Compound; Symmetry; System; Functional; Remark; Result
Al1 P1 Pt5; P4/mmm; r²SCAN geometry; DFT-r2SCAN; -; "a-axis ρ₀λ figure of merit in the constant-mean-free-path approximation 45.5 ×10⁻¹⁶ Ω m²; ρ₀λ product along c (constant mean free path approximation) 31.3 ×10⁻¹⁶ Ω m²; ratio λ/⟨σ⟩ of mean free path to direction-averaged conductivity (constant λ) 39.5 ×10⁻¹⁶ Ω m²"
gaseous La(iPr-fmd); -; name: (N,N'-diisopropylformamidinato)lanthanum; binary-encounter-Bethe (BEB) theory on Hartree-Fock orbitals with an ωB97M-V threshold; "not checked against measurements; Hartree-Fock's electronic state may differ from DFT's; a ground state's spin is unsure"; "total ionisation cross section σ_ion for 50 eV electrons 28.5 Å²; total ionisation cross section σ_ion for 70 eV electrons 29.1 Å²; total ionisation cross section σ_ion for 100 eV electrons 27.6 Å²; total ionisation cross section σ_ion for 200 eV electrons 21.4 Å²; total ionisation cross section σ_ion for 500 eV electrons 12.3 Å²; total ionisation cross section σ_ion for 1000 eV electrons 7.43 Å²"
clean Ru(0001) vs. methylated amorphous SiO2 as a proxy for SiOCH, with Si-CH3 and OH densities of 2.8 and 1.4 nm⁻²; -; initial uptake of bis(cyclopentadienyl)cobalt with no inhibitor, at 10 Pa precursor; transition-state theory on rev-vdW-DF2//r2SCAN+rVV10 (no better than guessing on published processes); "this method missed its lab check on sticking probabilities; first steps on ideal surfaces, not a film's selectivity; one patch of a glass that a learned potential made; the slab may have a lower form; this approach missed its lab check on selectivity; uptake on Ru(0001) may be too high"; "lg of the substrate-to-substrate uptake rate ratio, Ru(0001) divided by SiOCH, T = 150 °C 15.3; lg of the substrate-to-substrate uptake rate ratio, Ru(0001) divided by SiOCH, T = 250 °C 12.3; lg of the substrate-to-substrate uptake rate ratio, Ru(0001) divided by SiOCH, T = 350 °C 10.3"
pristine Ru(0001); -; adsorbed product of the step Et* → CH2=CH2* + H* (earlier: Et is adsorbed alone), coverage = 0.99/nm2; r2SCAN on r2SCAN+rVV10 geometries; the product may have lower forms; work function after adsorption 4.48 eV